Calculated properties

r²SCAN+rVV10 gives a free-standing Hf₀.₅Zr₀.₅O₂ slab (parent phase: antipolar orthorhombic Pbca, orientation: (011), cation layers: 12) (indexed on a 10.0 × 5.2 × 5.1 Å cell, Hf and Zr in alternate planes, bare) (remark: not checked against measurements) an avg. bond length (cation layer no. 1 from the higher-vacuum-level surface) of 2.042 Å, an avg. bond length (cation layer no. 2 from the higher-vacuum-level surface) of 2.135 Å, an avg. bond length (cation layer no. 3 from the higher-vacuum-level surface) of 2.146 Å, an avg. bond length (cation layer no. 4 from the higher-vacuum-level surface) of 2.143 Å, an avg. bond length (cation layer no. 5 from the higher-vacuum-level surface) of 2.142 Å and an avg. bond length (cation layer no. 6 from the higher-vacuum-level surface) of 2.142 Å.
r²SCAN+rVV10 predicts that a free-standing ZrO₂ slab (parent phase: antipolar orthorhombic Pbca, orientation: (001), cation layers: 6) (indexed on a 10.1 × 5.3 × 5.1 Å cell, with 2 HF taken up on each face per 53 Å² cell) (remark: not checked against measurements) has an average nearest-neighbour bond length in cation plane 1 counted inwards from the surface (mean of upper and lower faces) of 2.085 Å, an average nearest-neighbour bond length in cation plane 2 counted inwards from the surface (mean of upper and lower faces) of 2.151 Å and an average nearest-neighbour bond length in cation plane 3 counted inwards from the surface (mean of upper and lower faces) of 2.150 Å.
r²SCAN+rVV10 gives a free-standing (110) film of 4 cation layers cut from rutile (P42/mnm) GeO2 (2×1 cell, with 2 HF taken up on each face per 36 Å² cell) (remark: not checked against measurements) an average nearest-neighbour bond length in cation plane 1 counted inwards from the surface (mean of upper and lower faces) of 1.884 Å and an average nearest-neighbour bond length in cation plane 2 counted inwards from the surface (mean of upper and lower faces) of 1.888 Å.